DFT results

hybrid DFT (HSE06) predicts that interstitial iron in 4H-silicon carbide (4H polytype, charge -1, spin 1/2, about C1 symmetry, nucleus: Si with 4 C at 1.87 to 1.95 Å and 1 Fe at 2.25 Å, 2.25 Å from the atom with the most spin) has an integrated spin magnetization in the atom's Voronoi volume of -0.013 electrons, a Ns↑ − Ns↓ in the atom's PAW sphere of -0.001 electrons, a p-orbital spin population in the atom's PAW sphere of -0.006 electrons and a d-projected spin magnetization within the atom's PAW sphere of -0.001 electrons.

hybrid DFT (HSE06) gives C on O's site next to F on O's site in monoclinic HfO2 [P21/c] (charge +2, spin 1/2, on the O site with 3 Hf at a mean 2.08 Å and the O site with 3 Hf at a mean 2.08 Å, about C1 symmetry, nucleus: Hf with 5 O at 2.09 to 2.16 Å, 1 C at 2.20 Å and 1 F at 2.25 Å, 2.2 Å from the atom with the most spin) an integrated spin magnetization in the atom's Voronoi volume of 0.029 electrons, a p-orbital spin population in the atom's PAW sphere of 0.002 electrons and a d-projected spin magnetization within the atom's PAW sphere of 0.019 electrons.

PBEsol on HSE06 geometries predicts that the complex formed by an indium substitutional and a tin substitutional in c-silicon (charge 0, spin 1/2, about C3v symmetry, nucleus: Si with 4 Si at 2.35 to 2.36 Å, 3.76 Å from the atom with the most spin, mean of 3 alike) has an integrated spin magnetization in the atom's Voronoi volume of 0.027 electrons.

r²SCAN on HSE06 geometries gives Se on O's site in α-quartz SiO2 [P3221] (charge +1, spin 1/2, about C1 symmetry, nucleus: Si with 3 O at 1.58 to 1.59 Å and 1 Se at 2.28 Å, 2.28 Å from the atom with the most spin, mean of 2 alike) an integrated spin magnetization in the atom's Voronoi volume of -0.003 electrons.

hybrid DFT (HSE06) gives a vacancy of N next to interstitial H in beta-Si3N4 [P63/m] (charge +1, spin 1/2, on the N site with 3 Si at a mean 1.73 Å, about Cs symmetry, nucleus: Si with 3 N at 1.69 to 1.71 Å, 3.1 Å from the atom with the most spin) (remark: this charge is never the stable one) an integrated spin magnetization in the atom's Voronoi volume of 0.160 electrons, a Ns↑ − Ns↓ in the atom's PAW sphere of 0.024 electrons, a p-orbital spin population in the atom's PAW sphere of 0.052 electrons and a d-projected spin magnetization within the atom's PAW sphere of 0.010 electrons.